Simulation summary

DFT-r2SCAN predicts that an O atom (bonded to 2 In and 1 Ga; 3.28 Å from the defect) at an O vacancy (charge +2; the missing O was bonded to 2 In, 1 Ga and 1 Zn; nearest metals In at 2.3 Å, Zn at 2.5 Å, In at 3.0 Å, Ga at 3.3 Å and Ga at 3.4 Å) in amorphous InGaZnO<sub>4</sub> quenched at 270 K/ps (remark: not checked against measurements; a learned potential made the glass; includes a lasting rearrangement of the glass; without the cell's charged background, about 0.2 eV higher per unit of positive charge; with the core hole its sign may differ) has an initial-state oxygen 1s core-electron binding energy minus its mean value in the film without defects of 0.22 eV and an O 1s binding energy shift in the initial-state approximation, relative to the same atom without the defect of 0.41 eV.